Calculated properties

reconstructed β-Si3N4(0001) without any termination, one impact of a neutral 25 eV He atom, impacting along the normal, in-plane distances 1.78 Å from N (0.8 Å below the top) and 0.46 Å from Si (1.9 Å below the top), at 0 K, when the force on the projectile peaks / DFT-r2SCAN (remark: not checked against measurements; the pseudopotentials make the closest collision's repulsion too low; one trajectory, not a mean) / potential energy (relative to the slab at rest and the projectile far away): 16.33 eV